Calculated properties

Formula	Case	Theory	Remark	Result
Langmuir–Hinshelwood reaction between Mo(NH)Br2* and H* giving Mo(NH)Br* and HBr* on Mo/N-terminated beta-Mo2N(001)	-	r2SCAN+rVV10//rev-vdW-DF2	this method puts whole depositions too far uphill	reaction energy with each species adsorbed separately 1.83 eV
the reaction MoO(Cp)* → Mo(Cp)* + O* on Mo(110)	-	RPBE//rev-vdW-DF2	this method puts whole depositions too far uphill	reaction energy with each species adsorbed separately -0.06 eV
the reaction CH2C* → CHC* + H* on Al-terminated RuAl(100)	-	optB88-vdW//rev-vdW-DF2	not checked against measurements	reaction energy with each species adsorbed separately 0.09 eV
pristine W(110)	reaction MoO2Cl2 → MoO2Cl* + Cl* at a full inhibitor layer of butanethiol (bound by BuSH → C4H9* + S* + ½ H2; 2.7 per nm²), lateral cell area: 1.48 nm²	rev-vdW-DF2//r2SCAN+rVV10	not checked against measurements; the inhibitors move aside, over an unknown barrier	ΔE, separated reactants → adsorbed products -2.05 eV
reaction Ni(acac)* → Ni* + acac* on Si-terminated NiSi2(111)	acac: acetylacetonate	rev-vdW-DF2	this method puts whole depositions too far uphill	reaction energy with each species adsorbed separately 0.15 eV
amorphous ZrO2	reaction Zr-O + H2 → Zr-H + H-O of one molecule with one Zr-O bond, at one 2.16 Å bond picked for a low product, with the attacked Zr bonded to 6 O, and the leaving O to 3 Zr at angles of 101° and 102° to the bond	rev-vdW-DF2 on r2SCAN+rVV10 geometries	the same calculation in r2SCAN+rVV10 missed its lab check on reaction energies; a learned potential made the glass; other bonds change too; the search is unsure in glasses with a metal; the attacked bond doesn't fully break; includes a lasting rearrangement of the glass	overall reaction energy from the free gas molecule and guest-free glass to the product (negative if downhill) 0.50 eV
amorphous MoO3 with 4.1 OH per nm² (a model of molybdenum's native oxide)	reaction [C6H6N]* + MoCl5 → Cl* + [C6H6N]MoCl4 at a full inhibitor layer of aniline (bound by aniline + OH* → C6H6N* + H2O; 2.7 per nm²), less one molecule per cell,, 1.46 nm² cell	HSE06-D3(BJ)//r2SCAN+rVV10	not checked against measurements; one patch of a glass that a learned potential made	ΔE_rxn (separated reactants → separated products) 0.00 eV
bimolecular surface step from Al(CH3CH(CH2)CH3)2* + TiBr4* to Al(CH3CH(CH2)CH3)2Br* + TiBr3* on Al3Ti(110) terminated by Al atoms	-	rev-vdW-DF2	this method puts whole depositions too far uphill; the program warned about an electronic state	reaction energy with each species adsorbed separately 0.25 eV
reaction ScCl* → Sc* + Cl* on Al/Sc-terminated Al3Sc(111) precovered with 12.1 N per nm²	simulation cell of 1.16 nm² in the surface plane	optB88-vdW//rev-vdW-DF2	this method puts whole depositions too far uphill; the surface itself rearranges; the layer rearranges into a higher form than its reference, and a lower one may exist; the layer rearranges into a lower form than its reference; the layer has a lower arrangement that the search missed; may include a further rebuilding of the surface	reaction energy with each species adsorbed separately 0.50 eV
reaction Ru(acac)2(CO)2* → Ru(acac)(CO)2* + acac* on Ru/Si-terminated CsCl-type RuSi(110)	acac: acetylacetonate	optB88-vdW//rev-vdW-DF2	this method puts whole depositions too far uphill	reaction energy with each species adsorbed separately -1.54 eV
the reaction Ni(CH2CHCH2)(Cp)* + H* → Ni(Cp)* + CH3CHCH2* on Ni/Si-terminated NiSi(111)	-	optB88-vdW//rev-vdW-DF2	this method puts whole depositions too far uphill	reaction energy with each species adsorbed separately -1.96 eV
OCHNCHC(O)O(a) → CHNCHO(a) + CO2(a) on the copper (111) surface	-	r2SCAN+rVV10//rev-vdW-DF2	not checked against measurements	reaction energy with each species adsorbed separately 0.79 eV